PBE+D3(BJ) run on W2MoReSe8 (P3m1, trigonal), (10-10)-plane biaxial strain: -2.25%, cell clamped out of plane finished: DOS near EF (about ±0.4 eV) = 0.245 states/eV per atom, maximum local spin moment = 0.000 μB, total energy per atom referenced to zero strain = 9.954 meV per atom, average in-plane normal stress (+ tensile, − compressive) = -3.725 GPa
PBEsol run on ordered Ta0.5Nb0.5N (P321, trigonal) finished: DOS near EF (about ±0.4 eV) = 0.122 states/eV per atom